DFT results

* MgCd4ZnS6 (space group P3m1), under biaxial strain of +1.2% in the (10-10) plane: PET-MAD-S 1.6 (machine-learned potential) E_strain 1.892 meV per atom, mean in-plane stress σ∥ (positive = tensile) 1.036 GPa
* SnPtS2Se2 (space group P3m1), +2.4% strain applied along the [1-100] axis: r2SCAN+D3(BJ) E_strain 5.139 meV per atom, uniaxial stress σ (positive in tension) 3.065 GPa
* CoNiSi2 (space group Pmn21), under biaxial strain of -1% in the (100) plane: GFN1-xTB (tight binding) E_strain 1.576 meV per atom, mean in-plane stress σ∥ (positive = tensile) -1.504 GPa
* α-cadmium sulphate, under biaxial strain of +1.5% in the (001) plane: DFT (PBE) E_strain 2.036 meV per atom, mean in-plane stress σ∥ (positive = tensile) 1.635 GPa
* α-beryllium oxide, +1% (0001) biaxial strain, out-of-plane dimension fixed: MACE-MPA-0 (machine-learned potential) E_strain 2.140 meV per atom, mean in-plane stress σ∥ (positive = tensile) 4.713 GPa
* ordered In0.5Al0.5Sb (space group P3m1), +1.5% strain applied along the [11-20] axis: PET-MAD-S 1.6 (machine-learned potential) E_strain 1.427 meV per atom, uniaxial stress σ (positive in tension) 0.966 GPa
* HfZr2Nb2O10 (space group R-3m), +2% (0001) biaxial strain, out-of-plane dimension fixed: SevenNet-0 (machine-learned potential) E_strain 11.91 meV per atom, mean in-plane stress σ∥ (positive = tensile) 8.331 GPa
* zinc-blende gallium arsenide, +2% strain applied along the [111] axis: DFT (PBEsol) E_strain 3.432 meV per atom, uniaxial stress σ (positive in tension) 2.541 GPa
* TaNbB2 (space group Amm2), +1.5% shear strain between [001] and [100]: PET-OMAD-S (machine-learned potential) E_strain 1.359 meV per atom, shear stress τ 2.582 GPa
* Cd3HgTe4 (space group P3m1), +0.5% biaxial strain in the (0001) plane: PET-OMAD-S+D3(BJ) (machine-learned potential) E_strain 0.376 meV per atom, mean in-plane stress σ∥ (positive = tensile) 0.362 GPa
* Cd3Hg2Te5 (space group R3m), -2% biaxial strain in the (100) plane: Stillinger-Weber (force field) E_strain 6.436 meV per atom, mean in-plane stress σ∥ (positive = tensile) -1.547 GPa
* ordered Ge0.9Si0.1 (space group I-4m2), +3.38% shear, axes [001] and [110]: DFT (PBE) E_strain 4.678 meV per atom, shear stress τ 1.868 GPa
* FeCoB2 (space group P21/m), +4.5% strain applied along the [001] axis: DFT (PBEsol) (remark: doubtful) E_strain 10.74 meV per atom
* Ge2As2STe4 (space group R3m), under biaxial strain of +2% in the (0001) plane: DFT-LDA E_strain 6.492 meV per atom, mean in-plane stress σ∥ (positive = tensile) 1.997 GPa
* Ag5Pb2O6 (space group P-31m), +6.75% shear, axes [0001] and [11-20]: PET-OMat-S (machine-learned potential) E_strain 2.228 meV per atom, shear stress τ 0.713 GPa
* VNbCN (space group P4/mmm), under biaxial strain of +1.2% in the (001) plane: PET-OMAD-S (machine-learned potential) E_strain 5.673 meV per atom, mean in-plane stress σ∥ (positive = tensile) 7.585 GPa